Simulation summary

compound & symmetry & system & theory & remark & result \\
\hline
initially bare Si(111), with adatoms and rest atoms (2×2), after adsorbing 15.6 H per nm² & - & 1.53 nm² cell & r2SCAN+rVV10 & a rebuilt layer, which a real surface needn't reach & broken backbonds per supercell 12 \\
cobalt disilicide (CoSi2) & Fm-3m & unsupported 3.07-nm-thick nanosheet with (111) faces, made, 30 atomic layers, both faces Si-terminated and cut 0.77 Å above the next Co layer, with 8.2 F atoms/nm² adsorbed in an ordered layer on the top face, 300 K, current along [10-1] & r2SCAN & not checked against measurements & ballistic conductance per unit width at E − EF = -0.2 eV 30.8 G₀/nm; ballistic conductance per unit width at E − EF = -0.1 eV 30.2 G₀/nm; ballistic conductance per unit width at E − EF = +0.1 eV 26.5 G₀/nm; ballistic conductance per unit width at E − EF = +0.2 eV 23.9 G₀/nm \\
Sr2Pd & Pnma & r2SCAN structure, axes b < a < c & LAK & - & average Fermi velocity 3.94 ×10⁵ m/s \\
isolated neutral Ar–Te atom pair & - & lowest electronic state found, spin-unrestricted & scalar-relativistic Hartree-Fock & unlike r2SCAN's & Nα − Nβ at R = 0.9 Å 0.00; Nα − Nβ at R = 2.4 Å 2 \\
clean Si0.75Ge0.25(001)-(2×1) strained to Si (−1.0%) & - & reaction PH3(g) → PH2* + H* (dissociative adsorption) at the two atoms of one dimer (bare Ge and bare Ge), 2.36 nm² cell & HSE06-D3(BJ)//r2SCAN+rVV10 & not checked against measurements; one random arrangement of the alloy & overall reaction energy, from the separated reactants to the product -1.67 eV \\
hexagonal lanthanum oxide & P-3m1 & nitrogen-vacancy pair (NO–VLa), charge +1, spin 1/2, on the O site with 4 La at a mean 2.39 Å, about C1 symmetry, nucleus: O with 1 N at 1.37 Å and 3 La at 2.55 to 2.58 Å, 1.37 Å from the atom with the most spin & HSE06 & - & Np↑ − Np↓ in the atom's PAW sphere 0.099 electrons \\
Al0.25Ga0.75N(0001)-(2×2):H with N adatoms & - & reaction Mg(C5H5)2(g) + H* → MgC5H5* + C5H6(g) (exchange with a surface group; the molecule's C atom bonds to the surface group's H atom, and the rest of the molecule stays on the surface) at a surface N adatom, 1.04 nm² cell & ωB97M-V//r2SCAN+rVV10 & not checked against measurements; one random arrangement of the alloy & overall reaction energy, from separated reactants to separated products 0.59 eV; ΔE_rxn from the separated reactants to the adsorbed products, prior to desorption -0.18 eV; desorption energy of the gaseous product 0.77 eV \\
SiH(CH3)2* fragmentation step giving SiHCH3* + CH3* on an W(110) slab & - & - & harmonic transition-state theory on r2SCAN+rVV10//rev-vdW-DF2 & the same calculation in rev-vdW-DF2 missed its lab check on barriers & 200 °C forward rate constant, log10(k/s⁻¹) 10.0; 300 °C forward rate constant, log10(k/s⁻¹) 10.5; 400 °C forward rate constant, log10(k/s⁻¹) 10.9; log10 of the reverse reaction rate per site in s⁻¹ at unit coverages and 300 °C 1.4 \\
amorphous InZnO_x (In/Zn = 1/2) & - & Zn atom (bonded to 3 O; to 4 O without the defect; 1.67 Å from the defect) at an O vacancy (charge 0; the missing O was bonded to 2 In and 2 Zn; nearest metals Zn at 1.7 Å, In at 1.8 Å, In at 2.1 Å, Zn at 2.9 Å and Zn at 3.5 Å) & HSE06 on r2SCAN geometries & such values missed their lab check; a learned potential made the glass; it may ionize in a larger cell & ⁶⁷Zn quadrupole coupling constant (C_Q) 13.5 MHz \\
nickel monoaluminide (NiAl) & Pm-3m & surface step with line direction [1-10] on the (110) plane, unreconstructed, one layer high, from the vicinal (5 5 -1) surface with terraces 14.3 Å wide, second lowest-energy edge termination in PBEsol at midway chemical potentials, whose least coordinated atom is Ni with 7 neighbours, with 0.5 fewer Al atoms per period than the crystal and its terraces would have, for the Ni atom with 13 neighbours within 2.98 Å & PBEsol & - & displacement u⊥ from the bulk lattice site (normal to the vicinal plane, positive outwards) 0.08 Å; average bond length change relative to bulk 0.4 %; occupied d-band center relative to the Fermi level -2.04 eV \\
amorphous Si2N2O with 1.7 NH2, 3.4 OH and 3.4 NH per nm² & - & etch step (*NH)2(*O)Si(OH) + H2O(g) → (*NH)(*O)Si(OH)2 + *NH2 (H2O breaking the Si-N back bond), at the Si that starts bonded to O at 1.62, O at 1.66, N at 1.70 and N at 1.73 Å, whose 1.73 Å bond breaks, 1.18 nm² cell & r2SCAN+rVV10 & its edge-sharing tetrahedra may be unusually reactive; one patch of a glass that a learned potential made; one site of one small amorphous model; the surface is metastable, as it has a lower form & computed HOMO–LUMO gap of the thin slab with the reaction products adsorbed, including surface states 4.49 eV \\
β-Ga2O3 & C2/m & Cr on Ga's site, on the 4i site with 6 O neighbours at a mean 2.00 Å & r2SCAN with HSE06 band edges & such peaks were too low in GaN; this method missed its lab check on levels & peak photon energy emitted if electron capture by the +1 charge state is radiative 1.68 eV \\
fluorinated bixbyite In2O3(111), with 3.4 F per nm² & - & reaction In* + 3 F* + 3 Ga(NMe2)3(g) → In vacancy + In(NMe2)3(g) + 3 GaF(NMe2)2(g) at a top In atom (originally bonded to 3 O and 3 F), 1.78 nm² cell & HSE06-D3(BJ)//r2SCAN+rVV10 & r2SCAN+rVV10 missed its lab check on which materials etch & total reaction energy per atom removed 5.73 eV \\
the second transition state in the aqueous cleavage of the Ta-N bond of TaO(OH)2-NHTaO(OH)2 (a cluster model of the oxidised surface of a nitride of Ta) by HO2⁻ (keeping its O-O bond) & - & 3 further explicit waters, etchant at 1 mol/L, a path on which the metal first binds the new group; at this point: Ta-N breaks & ωB97M-V/SMD//B3LYP-D4 & - & Wiberg bond index of the Ta–N bond to the leaving group 0.04; IAO atomic charge at the Ta centre 1.89 e; IAO atomic charge on the departing N atom -0.93 e \\
reaction Ti(CH3)* → Ti* + CH3* on Al-terminated γ-TiAl(110) & - & - & RPBE//rev-vdW-DF2 & this method puts whole depositions too far uphill; may include the slab's own magnetism & surface reaction energy ΔE, each adsorbate in its own cell 0.56 eV \\
originally adsorbate-free amorphous InGaZnO4 following oxygen-to-chlorine exchange (6.0 O removed per nm², 2 Cl added per O removed) & - & removal of one surface atom as GaCl3(g), 1.16 nm² cell & RPBE//r2SCAN+rVV10 & not checked against measurements; a rebuilt layer, which a real surface needn't reach; an upper bound; one patch of a glass that a learned potential made & energy required for removal at the least strongly held site found, any ligands being taken from the surface -0.33 eV \\